Computed values

* single Co adatom on a coherently strained Re bilayer on a substrate of Ru(0001): transition-state theory on r2SCAN+rVV10 (remark: not checked against measurements; the added element's arrangement is assumed; only a scale, as the barrier is under 3 kT) surface-diffusion hop rate per path, lowest-barrier direction, 400 °C 1.7e+11 s⁻¹
* isolated Co adatom on Cu(111) whose top layer contains Pb at a fraction of 1/4: transition-state theory on RPBE with r2SCAN+rVV10's prefactor (remark: not checked against measurements; the added element's arrangement is assumed) surface-diffusion hop rate per path, lowest-barrier direction, 25 °C 890 s⁻¹, surface-diffusion hop rate per path, lowest-barrier direction, 100 °C 73000 s⁻¹, surface-diffusion hop rate per path, lowest-barrier direction, 250 °C 1.1e+07 s⁻¹, surface-diffusion hop rate per path, lowest-barrier direction, 400 °C 1.8e+08 s⁻¹
* single Mg adatom on a WSe2 monolayer: transition-state theory on rev-vdW-DF2 with r2SCAN+rVV10's prefactor (remark: the same calculation in r2SCAN+rVV10 missed its lab check on barriers; only a scale, as the barrier is under 3 kT) surface-diffusion hop rate per path, lowest-barrier direction, 25 °C 1.4e+12 s⁻¹, surface-diffusion hop rate per path, lowest-barrier direction, 100 °C 1.7e+12 s⁻¹, surface-diffusion hop rate per path, lowest-barrier direction, 250 °C 2.1e+12 s⁻¹, surface-diffusion hop rate per path, lowest-barrier direction, 400 °C 2.4e+12 s⁻¹
* a single Sb adatom on Pt(100): transition-state theory on r2SCAN+rVV10 (remark: this method missed its lab check on barriers) surface-diffusion hop rate per path, lowest-barrier direction, 25 °C 5.7e-09 s⁻¹, surface-diffusion hop rate per path, lowest-barrier direction, 100 °C 8.1e-05 s⁻¹, surface-diffusion hop rate per path, lowest-barrier direction, 250 °C 4.4 s⁻¹, surface-diffusion hop rate per path, lowest-barrier direction, 400 °C 1800 s⁻¹
* lone Al adatom on biaxially stretched graphene (1.5% tensile strain): transition-state theory on r2SCAN+rVV10 (remark: this method missed its lab check on barriers) surface-diffusion hop rate per path, lowest-barrier direction, 25 °C 4.1e+10 s⁻¹, surface-diffusion hop rate per path, lowest-barrier direction, 100 °C 9e+10 s⁻¹
* a single Co adatom on Ta(110) with Ti in a quarter of its top layer: transition-state theory on RPBE with PBEsol's prefactor (remark: not checked against measurements; functionals disagree on its spin; the added element's arrangement is assumed) surface-diffusion hop rate per path, lowest-barrier direction, 25 °C 1800 s⁻¹, surface-diffusion hop rate per path, lowest-barrier direction, 100 °C 120000 s⁻¹, surface-diffusion hop rate per path, lowest-barrier direction, 250 °C 1.4e+07 s⁻¹, surface-diffusion hop rate per path, lowest-barrier direction, 400 °C 1.9e+08 s⁻¹
* individual Cu atom on the (211) surface of Mo: transition-state theory on RPBE with r2SCAN+rVV10's prefactor (remark: the same calculation in r2SCAN+rVV10 missed its lab check on barriers) surface-diffusion hop rate per path, lowest-barrier direction, 25 °C 7.6e+07 s⁻¹, surface-diffusion hop rate per path, lowest-barrier direction, 100 °C 6.1e+08 s⁻¹, surface-diffusion hop rate per path, lowest-barrier direction, 250 °C 6.5e+09 s⁻¹, surface-diffusion hop rate per path, lowest-barrier direction, 400 °C 2.4e+10 s⁻¹